{"compound": "monoclinic zirconia", "space_group": "P2₁/c, #14", "system": "chlorine-for-oxygen substitution complexed with a gallium-for-zirconium substitution, charge -2, on the O site with 3 Zr at 2.05 to 2.16 Å, atom: Ga with 3 O at 1.89 to 2.24 Å, 1 Cl at 2.54 Å and 1 Zr at 2.87 Å, part of the defect", "method": "r2SCAN ΔSCF", "remark": "such values missed their lab check, which had only other elements", "Ga 2p XPS chemical shift vs. Ga on the Zr site (q = -1) [eV]": -1.14, "initial-state term of ΔE_B(Ga 2p) (reference: Ga on the Zr site, defect charge -1) [eV]": -0.54, "final-state relaxation contribution to the Ga 2p BE shift (reference: Ga on the Zr sublattice at charge -1) [eV]": -0.60}
{"compound": "a bilayer of SnSSe (Se-Sn-S from the bottom) on SnSSe (S-Sn-Se from the bottom) sliding from AbC AcB to AbC BaC stacking", "system": "sites lettered from the bottom, anions in capitals", "method": "LDA", "remark": "not checked against measurements", "E_DW (shear wall, FK model) [eV/nm]": 0.876, "Frenkel-Kontorova tensile soliton energy [eV/nm]": 1.428, "tensile domain-wall width w from the Frenkel-Kontorova (FK) model [nm]": 4.82}
{"compound": "monoclinic (P21/c) ZrO2 with Ca on 3.12% of the cation sites and W on 3.12% of the cation sites", "system": "stress-free, one quasi-random Zr30CaWO64 cell", "method": "HSE06 on r2SCAN+rVV10 geometries", "remark": "not checked against measurements", "energy relative to the polar orthorhombic Pca2_1 phase [meV per formula unit]": -54.8}
{"compound": "reaction Al(C2H5)2(Cp)* → Al(C2H5)(Cp)* + C2H5* on Al-terminated Ni2Al3(10-11)", "method": "r2SCAN+rVV10//rev-vdW-DF2", "remark": "the same calculation in rev-vdW-DF2 missed its lab check; an adsorbate's ring lies on the surface, and has nearly left its metal; no saddle was found on the path", "activation energy along the proposed path, from the adsorbed reactant [eV]": 0.21}
{"compound": "α-cristobalite SiO₂(101) with 4.9 Q³ silanols/nm²", "system": "N atom (in C4H13MoN2O; bonded to 2 C and Mo; one of 2 alike) of the adsorbed product of the step O-Mo(NMe2)3* + H2O → O-Mo(NMe2)2(OH)* + HNMe2 (earlier: Mo(NMe2)4 binds at O-H and loses NMe2 as HNMe2), 0.61 nm⁻² coverage", "method": "HSE06 ΔSCF on r2SCAN+rVV10 geometries", "remark": "not checked against measurements; not fully relaxed in its magnetic state; the product may have lower forms", "N 1s CLS relative to N bonded to 2 C and one Mo in free tetrakis(dimethylamido)molybdenum [eV]": 0.74}
{"compound": "amorphous InGaZnO₄ surface with 6.9 OH groups per nm²", "system": "band of the bend of OH bonded to Ga and In (the higher in wavenumber of 2 such; one mode per cell) at the reacting site before the step O-SiH3* + H2O → O-SiH2(OH)* + H2 (earlier: SiH3(NiPr2) binds at O-H and loses NiPr2 as HNiPr2), supercell cross-section 1.2 nm²", "method": "rev-vdW-DF2", "remark": "such values missed their lab check in r2SCAN+rVV10; one small patch, and a learned potential made the glass", "harmonic frequency [1/cm]": 1047}
{"compound": "gallium phosphide", "system": "phosphorus-site vacancy complexed with a hydrogen interstitial, charge -1, spin 1/2, about Cs symmetry, nucleus: Ga with 4 P at 2.36 to 2.37 Å, 3.96 Å from the atom with the most spin, mean of 2 alike", "method": "r2SCAN on HSE06 geometries", "spin density integrated over the atom's Voronoi cell [electrons]": 0.019}
{"compound": "uncharged 180° domain wall in an SnS-type monolayer of Sn2SSe (Sn and S above, Sn and Se below)", "system": "started on a row with a lower metal, two walls per 10 cells", "method": "PBEsol", "remark": "not checked against measurements; the wall may be at a saddle, and functionals differ widely", "domain wall formation energy (< 0 when stripe domains are lower in energy) [meV/Å]": 10.38, "DW width, steepest-gradient estimate between rows [Å]": 9.7, "maximum polar displacement within a domain as a fraction of the single-domain value": 0.94}